When the B2 ZnZr (100) surface is calculated with DFT-r2SCAN (remark: on the Zr side of (100), next to Zr), the r2SCAN NH3* dissociation barrier is 0.43 eV, the energy of dissociatively adsorbed NH3 with adjacent fragments, using the r²SCAN functional is -3.11 eV and the r2SCAN transition-state energy for NH3 dissociation is -0.826 eV.
When Sc11Mg9Ni4 in Cmmm is calculated with DFT-r2SCAN, the K_0 is 60 GPa.